DFT results

B3LYP gives AgCd2AlO4 in I-42m a calculated minimum direct band gap of 2.10 eV, a calculated Eg^SOC of 1.68 eV, a density of 5.92 g/cm³ and an energy above the convex hull of competing phases of 28 meV per atom.

DFT-r2SCAN predicts that the (103) facet of PrZn2Ga2 in I4/mmm has a work function φ of 4.0 eV.